* lithium propionate [P2₁/c], electron transport: HSE06 with spin–orbit coupling Seebeck coefficient α for a doping density of 1e+18/cm³ at 300 K -652 μV K⁻¹, Seebeck coefficient α for a doping density of 1e+19/cm³ at 300 K -454 μV K⁻¹, Seebeck coefficient α for a doping density of 1e+20/cm³ at 300 K -255 μV K⁻¹, Seebeck coefficient α for a doping density of 1e+21/cm³ at 300 K -68 μV K⁻¹
* TaCl4 [C2/m], electrons: r²SCAN with spin–orbit coupling (remark: The undoped crystal's own electrons and holes change the coefficient by 10 μV/K or more up to 10¹⁸ per cm³ at 900 K, and the second set's often at heavier doping and lower temperature too. Those values hang on the gap, and on giving electrons and holes the same relaxation time. r2SCAN usually makes a gap too narrow. HSE06 gives these bands a gap of 2.09 eV) Seebeck coefficient α for a doping density of 1e+18/cm³ at 300 K -627 μV K⁻¹, Seebeck coefficient α for a doping density of 1e+19/cm³ at 300 K -429 μV K⁻¹, Seebeck coefficient α for a doping density of 1e+20/cm³ at 300 K -237 μV K⁻¹, Seebeck coefficient α for a doping density of 1e+21/cm³ at 300 K -79 μV K⁻¹
* lithium uranate [Pnma], electron transport: r²SCAN with spin–orbit coupling (remark: The electrons are so heavy that they may hop rather than move in bands, which the calculation assumes) Seebeck coefficient α for a doping density of 1e+18/cm³ at 300 K -824 μV K⁻¹, Seebeck coefficient α for a doping density of 1e+19/cm³ at 300 K -626 μV K⁻¹, Seebeck coefficient α for a doping density of 1e+20/cm³ at 300 K -427 μV K⁻¹, Seebeck coefficient α for a doping density of 1e+21/cm³ at 300 K -226 μV K⁻¹
* cubic potassium hexabromoplatinate(IV) [Fm-3m], p-type conduction: r²SCAN with spin–orbit coupling (remark: The undoped crystal's own electrons and holes change the coefficient by 10 μV/K or more up to 10¹⁸ per cm³ at 900 K, and the second set's often at heavier doping and lower temperature too. Those values hang on the gap, and on giving electrons and holes the same relaxation time. r2SCAN usually makes a gap too narrow. HSE06 gives these bands a gap of 1.94 eV) Seebeck coefficient α for a doping density of 1e+18/cm³ at 300 K 638 μV K⁻¹, Seebeck coefficient α for a doping density of 1e+19/cm³ at 300 K 441 μV K⁻¹, Seebeck coefficient α for a doping density of 1e+20/cm³ at 300 K 256 μV K⁻¹, Seebeck coefficient α for a doping density of 1e+21/cm³ at 300 K 114 μV K⁻¹
* barium calcium tungstate [C2/m], p-type conduction: HSE06 with spin–orbit coupling Seebeck coefficient α for a doping density of 1e+18/cm³ at 300 K 783 μV K⁻¹, Seebeck coefficient α for a doping density of 1e+19/cm³ at 300 K 585 μV K⁻¹, Seebeck coefficient α for a doping density of 1e+20/cm³ at 300 K 387 μV K⁻¹, Seebeck coefficient α for a doping density of 1e+21/cm³ at 300 K 193 μV K⁻¹
* ordered CdTe₀.₅S₀.₅ [R3m], electron transport: r²SCAN with spin–orbit coupling (remark: The undoped crystal's own electrons and holes change the coefficient by 10 μV/K or more up to 10¹⁸ per cm³ at 600 K and up to 10¹⁹ at 900 K, and the second set's often at heavier doping and lower temperature too. Those values hang on the gap, and on giving electrons and holes the same relaxation time. r2SCAN usually makes a gap too narrow. HSE06 gives these bands a gap of 0.59 eV) Seebeck coefficient α for a doping density of 1e+18/cm³ at 300 K -214 μV K⁻¹, Seebeck coefficient α for a doping density of 1e+19/cm³ at 300 K -79 μV K⁻¹, Seebeck coefficient α for a doping density of 1e+20/cm³ at 300 K -26 μV K⁻¹
* Sr₅Si₃ [I4/mcm], p-type conduction: HSE06 with spin–orbit coupling Seebeck coefficient α for a doping density of 1e+18/cm³ at 300 K 41 μV K⁻¹, Seebeck coefficient α for a doping density of 1e+19/cm³ at 300 K 43 μV K⁻¹, Seebeck coefficient α for a doping density of 1e+20/cm³ at 300 K 57 μV K⁻¹, Seebeck coefficient α for a doping density of 1e+21/cm³ at 300 K 16 μV K⁻¹
* Nb₃S₅ [P1], p-type conduction: r²SCAN with spin–orbit coupling (remark: The undoped crystal's own electrons and holes change the coefficient by 10 μV/K or more up to 10²⁰ per cm³ at 300 K, up to 10²⁰ at 600 K and up to 10²⁰ at 900 K, and the second set's often at heavier doping and lower temperature too. Those values hang on the overlap, and on giving electrons and holes the same relaxation time. r2SCAN can close a real gap. HSE06 gives these bands no gap) Seebeck coefficient α for a doping density of 1e+18/cm³ at 300 K 30 μV K⁻¹, Seebeck coefficient α for a doping density of 1e+19/cm³ at 300 K 33 μV K⁻¹, Seebeck coefficient α for a doping density of 1e+20/cm³ at 300 K 57 μV K⁻¹, Seebeck coefficient α for a doping density of 1e+21/cm³ at 300 K 23 μV K⁻¹
* KZn(BH4)Cl2 [P21/m], holes: r²SCAN with spin–orbit coupling (remark: The holes are so heavy that they may hop rather than move in bands, which the calculation assumes) Seebeck coefficient α for a doping density of 1e+18/cm³ at 300 K 725 μV K⁻¹, Seebeck coefficient α for a doping density of 1e+19/cm³ at 300 K 527 μV K⁻¹, Seebeck coefficient α for a doping density of 1e+20/cm³ at 300 K 328 μV K⁻¹, Seebeck coefficient α for a doping density of 1e+21/cm³ at 300 K 120 μV K⁻¹
* CdSnSbP [Cc], electron transport: HSE06 with spin–orbit coupling Seebeck coefficient α for a doping density of 1e+18/cm³ at 300 K -141 μV K⁻¹, Seebeck coefficient α for a doping density of 1e+19/cm³ at 300 K -44 μV K⁻¹
* Zn₃BeSe₄ [P-43m], p-type conduction: r²SCAN with spin–orbit coupling Seebeck coefficient α for a doping density of 1e+18/cm³ at 300 K 521 μV K⁻¹, Seebeck coefficient α for a doping density of 1e+19/cm³ at 300 K 325 μV K⁻¹, Seebeck coefficient α for a doping density of 1e+20/cm³ at 300 K 148 μV K⁻¹, Seebeck coefficient α for a doping density of 1e+21/cm³ at 300 K 50 μV K⁻¹
* Sr₃(BO₃)As [P6₃/mmc], p-type conduction: HSE06 with spin–orbit coupling Seebeck coefficient α for a doping density of 1e+18/cm³ at 300 K 689 μV K⁻¹, Seebeck coefficient α for a doping density of 1e+19/cm³ at 300 K 491 μV K⁻¹, Seebeck coefficient α for a doping density of 1e+20/cm³ at 300 K 292 μV K⁻¹, Seebeck coefficient α for a doping density of 1e+21/cm³ at 300 K 92 μV K⁻¹